Crystal; Symmetry; Functional; Result
Ti3TaGa2N2; P3m1; r²SCAN; "elastic constant (C11) 323 GPa; elastic constant (C12) 108 GPa; elastic constant (C13) 122 GPa; elastic constant (C33) 318 GPa; elastic constant (C44) 134 GPa; elastic constant (C14) -3.8 GPa"
NaNpH₂Cl₈; P1̄, #2; r2SCAN+rVV10; "elastic constant (C45) 0.3 GPa; elastic constant (C46) 0.8 GPa; elastic constant (C56) 0.0 GPa"
CrPSe₂S₂; C2/m, #12; r2SCAN+rVV10; elastic constant (C46) -1.0 GPa
SrVF₆; P1̄, #2; r2SCAN+U; "elastic constant (C11) 69.0 GPa; elastic constant (C12) 44.1 GPa; elastic constant (C13) 37.6 GPa; elastic constant (C22) 75.5 GPa; elastic constant (C23) 33.3 GPa; elastic constant (C33) 77.1 GPa"
Fe₃TiO₆; P1, #1; r2SCAN+U; "elastic constant (C45) -1.4 GPa; elastic constant (C46) -2.2 GPa; elastic constant (C56) 9.3 GPa"
CaFeOSe; Pnma, #62; r²SCAN; "elastic constant (C44) 43.1 GPa; elastic constant (C55) 23.9 GPa; elastic constant (C66) 25.3 GPa"
Sc₆WO₁₂; R3̄, #148; r²SCAN; elastic constant (C15) 14.3 GPa
C₉H₁₀ClNO; P1̄, #2; r2SCAN+rVV10; "elastic constant (C11) 19.0 GPa; elastic constant (C12) 8.0 GPa; elastic constant (C13) 6.8 GPa; elastic constant (C22) 15.7 GPa; elastic constant (C23) 5.3 GPa; elastic constant (C33) 32.8 GPa"
Ti8InBi2; C2/m; r²SCAN; elastic constant (C46) 18.3 GPa
Ca₂LaGeN; P4/mmm, #123; r²SCAN; "elastic constant (C11) 143 GPa; elastic constant (C12) 29.5 GPa; elastic constant (C13) 31.3 GPa; elastic constant (C33) 157 GPa; elastic constant (C44) 50.9 GPa; elastic constant (C66) 57.1 GPa"
Ba₂MgRhO₆; Fm3̄m, #225; r²SCAN; "elastic constant (C11) 217 GPa; elastic constant (C12) 86.5 GPa; elastic constant (C44) 88.2 GPa"
C₁₃H₉ClOS; P2₁, #4; r2SCAN+rVV10; "elastic constant (C11) 22.8 GPa; elastic constant (C12) 7.6 GPa; elastic constant (C13) 6.2 GPa; elastic constant (C22) 17.0 GPa; elastic constant (C23) 11.9 GPa; elastic constant (C33) 14.7 GPa"